Computed values

* cubic Ir (Fm-3m), unsupported (111) film with a thickness of 1.11 nm, made, 5 atomic layers, with 7.8 F atoms/nm² adsorbed in an ordered layer on the top face, 300 K, current along [10-1]: PBEsol on rescaled r2SCAN geometries (remark: not checked against measurements) width-normalized ballistic conductance at ΔE<sub>F</sub> = -0.2 eV 21.3 G₀/nm, width-normalized ballistic conductance at ΔE<sub>F</sub> = -0.1 eV 22.6 G₀/nm, width-normalized ballistic conductance at ΔE<sub>F</sub> = +0.1 eV 20.0 G₀/nm, width-normalized ballistic conductance at ΔE<sub>F</sub> = +0.2 eV 20.3 G₀/nm
* cubic RuAl (Pm-3m), unsupported (110) film with a thickness of 0.21 nm, made, 1 atomic layer, 300 K, current along [1-10]: RPBE on rescaled r2SCAN geometries (remark: not checked against measurements) width-normalized ballistic conductance at ΔE<sub>F</sub> = -0.2 eV 5.00 G₀/nm, width-normalized ballistic conductance at ΔE<sub>F</sub> = -0.1 eV 4.86 G₀/nm, width-normalized ballistic conductance at ΔE<sub>F</sub> = +0.1 eV 4.54 G₀/nm, width-normalized ballistic conductance at ΔE<sub>F</sub> = +0.2 eV 4.37 G₀/nm